Within DFT-PBEsol, rhombohedral VMnCo4Ga2 (space group R-3m) (+1.5% (0001) biaxial strain) is found to have a volume of 11.6 Å3/atom.

Ga4AlN2As3 (space group R3m) (at 10 GPa) was studied in PET-OMat-S (machine-learned potential), where its volume equals 16.6 Å3/atom.

Within DFT-PBEsol, monoclinic V3SnO8 (space group P2) (+2.25% (100) biaxial strain) is found to have a volume of 10.4 Å3/atom.

monoclinic CoNi7Si2Ge2 (space group Pm) (P = 5 GPa) was studied in PET-OMat-S (machine-learned potential), where its volume equals 11.1 Å3/atom.